tetragonal Ti2Ru3AgAl2 (I-4m2)
functional: r2SCAN+SOC
calculated electronic band gap: 0.00 eV

tetragonal BaZnGa2Al (I-4m2)
functional: HSE03+SOC
c33: 88.77 GPa
c44: 53.12 GPa
Poisson's ratio from the Hill-averaged bulk and shear moduli: 0.189
isotropic aggregate V_P: 4.432 km/s
isotropic aggregate V_S: 2.746 km/s
Debye temperature from elastic constants: 319.5 K

tetragonal Rb2AgIrCl6 (I4/m)
functional: LDA
E_f: -1.49 eV per atom

rhombohedral Zr3S2SeTe3 (R3)
functional: rVV10
mass density: 5.303 g/cm³
average nearest-neighbor distance: 2.714 angstrom
a-axis lattice constant: 6.707 angstrom
length of lattice vector c: 19.28 angstrom
mean distance between the zirconium site and the 6 closest atoms: 2.788 angstrom